Simulation summary

Crystal & Space group & System & Method & Remark & Result \\
\hline
CdSe & P63mc & IDB* inversion domain boundary on (11-20), with a lateral rigid-body shift off the ideal structure, periodically repeated every 30 Å & HSE06 on r²SCAN geometries & not checked against measurements & computed band gap without the fault 1.545 eV \\
one Mg atom filling a single Ni vacancy 2.1 Å beneath the Al/Ni-terminated (110) facet of NiAl & - & - & rev-vdW-DF2 & - & height of Mg above the clean surface's top atoms -1.93 Å; displacement of Mg from the lattice site 0.21 Å; distance from Mg to the nearest Al 2.61 Å; distance from Mg to the nearest Ni 2.65 Å; Bader charge of Mg 1.46 e; largest displacement of a host atom 0.33 Å \\
InP(110) slab, initially bare, with F surface coverage of 2.7 atoms per square nanometre & - & 1.47 nm² supercell & r²SCAN+rVV10 & a rebuilt layer, which a real surface needn't reach & mean Bader charge before the modification (lifted surface In bonded to 1 F of the added atoms) 0.87 e; mean Bader charge after the modification (lifted surface In bonded to 1 F of the added atoms) 0.73 e; mean length of the intact back bonds to P before the modification (lifted surface In bonded to 1 F of the added atoms) 2.519 Å; mean length of the intact back bonds to P after the modification (lifted surface In bonded to 1 F of the added atoms) 3.043 Å \\
gas-phase reaction CHF3 → CF2 + HF & - & - & transition-state theory on PBE0-D3(BJ) with Lindemann falloff & the same calculation in ωB97M-V missed its lab check on main-group rates & log10 of the rate constant in s⁻¹ (300 °C, in 100 Pa of N2) -13.9 \\
amorphous mixed oxide of indium, gallium and zinc in the atomic proportions 2:1:1 & - & Ga atom (bonded to 5 O at 1.89 to 1.96 Å), defect-free, melt-quenched sample 2 & r2SCAN meta-GGA & such values missed their lab check; a learned potential made the glass & quadrupole coupling C_Q of ⁷¹Ga 12.8 MHz; field-gradient asymmetry η 0.50 \\
non-crystalline Al2O3 with 7.2 surface OH groups per square nanometer & - & reaction [C3H7O]* + Mo(CO)6 → [C3H7O]Mo(CO)5* + CO at a full inhibitor layer of isopropanol (bound by iPrOH + OH* → C3H7O* + H2O; 3.6 per nm²), less one molecule per cell,, surface cell area 1.11 nm² & HSE06-D3(BJ)//r²SCAN+rVV10 & not checked against measurements; one patch of a glass that a learned potential made; the slab has a lower form & transition-state energy (relative to the separated reactants) 0.71 eV; activation barrier (from the adsorbed state) 1.40 eV; reaction energy (from the separated reactants to the adsorbed products) 0.32 eV; reaction energy (from the separated reactants to the separated products) 0.34 eV \\
ZrCo2Si2 & I4/mmm & no grain boundaries, completely diffuse surface scattering, orientation average & PBEsol + a Boltzmann size-effect model & not checked against measurements; its bulk resistivity comes from a calculation that missed its lab check & square-wire resistivity at 295 K (5 nm wide) 41.2 μΩ cm; square-wire resistivity at 295 K (10 nm wide) 27.4 μΩ cm; square-wire resistivity at 295 K (20 nm wide) 20.4 μΩ cm; square-wire resistivity at 295 K (50 nm wide) 16.2 μΩ cm \\
amorphous Ga-Zn oxide (Ga:Zn = 1:2) & - & Zn atom (bonded to 3 O and 1 H; to 4 O without the defect; 1.72 Å from the defect) at interstitial H (charge -1; as H on metal; nearest metals Zn at 1.7 Å, Zn at 1.7 Å, Zn at 2.8 Å, Ga at 2.8 Å and Zn at 3.1 Å) & LAK on r²SCAN geometries & such values missed their lab check; a learned potential made the glass; usually not the lowest form at this charge; the sign means little, as η is near 1 & quadrupole coupling C_Q of ⁶⁷Zn -18.4 MHz \\
grain boundary diffusion of Si along the Σ5 (210)[001] symmetric tilt grain boundary in fcc Cu & - & - & r2SCAN meta-GGA & this method missed its lab check & activation energy including any defect formation (along [001]) 0.87 eV; activation energy including any defect formation (along [1-20]) 1.11 eV; activation energy in the easiest direction minus the bulk's -0.95 eV; activation energy in the easiest direction minus the bulk's, plus the segregation energy -1.33 eV \\
bare AlN(10-10) surface & - & C atom (in C2H6Al; bonded to 3 H and Al, and to Al of the surface) of reacted AlMe3 (split into C2H6Al (on Al and N) and CH3 (on Al)), surface coverage 1.08 nm⁻² & r²SCAN ΔSCF on r²SCAN+rVV10 geometries & its lab check passed, but had no case like this; other products may be lower & core-level C 1s binding energy (from the vacuum level of the adsorbate-free surface, calibrated to one measured line) 288.97 eV \\
gaseous GeH2(PMe3) & - & name: dihydrido(trimethylphosphine)germanium & CCSD(T)//ωB97X-D3(BJ) & not checked against measurements & vertical ionization energy 7.62 eV; adiabatic ionization energy 6.86 eV \\
beta-Si3N4 & - & C_N, charge 0, spin 1/2, on the N site with 3 Si at a mean 1.73 Å, about C3h symmetry, nucleus: Si with 4 N at 1.73 Å, 4.32 Å from the atom with the most spin, mean of 6 alike & PBEsol on HSE06 geometries & the isotropic part lacks core polarization & isotropic ²⁹Si hyperfine coupling a -0.98 MHz; axial ²⁹Si hyperfine coupling b (A∥ = a + 2b) -0.28 MHz \\
As in place of one Si atom in the top plane of the Si-terminated C49-TiSi2(021) surface & - & axes a < c < b & BEEF-vdW on rescaled rev-vdW-DF2 geometries & the same calculation in rev-vdW-DF2 missed its lab check on pure metals; the real surface would probably be partly covered by its own adatoms & substitution energy (As taken from gaseous AsH3 minus 3/2 H2, Si returned to solid Si) -1.73 eV; segregation energy (from the like site 5.4 Å deep, negative if this site is favored) -1.40 eV \\
antipolar orthorhombic Pbca Hf0.75Zr0.25O2 with 1.56% uncompensated O vacancies on the O sites & - & fully relaxed Hf24Zr8O63 supercell, one special quasi-random structure & r2SCAN meta-GGA & not checked against measurements & computed band gap (counting any defect levels) 1.8 eV \\
first transition state along the HF-mediated Si–O hydrolysis pathway of an aqueous Si(OH)3-OSiH3 cluster representing SiO2 & - & 3 further explicit waters, etchant at 1 mol/L, associative path; at this point: Si-O forms & B3LYP-D4/C-PCM & - & Si-O distance (bond to the leaving group) 1.667 Å; magnitude of the imaginary frequency 128 cm-1; Si-O distance (forming bond) 2.258 Å; angle between the forming bond and the bond to the leaving group 177 degrees \\
[InCl2(H2O)4]+ in water & - & oct., spin mult. 1 & ωB97M-V/SMD//B3LYP-D4 with no outer waters & - & Wiberg bond order from In to Cl 0.70; lowest Wiberg bond order from In to water 0.26; highest Wiberg bond order from In to water 0.27 \\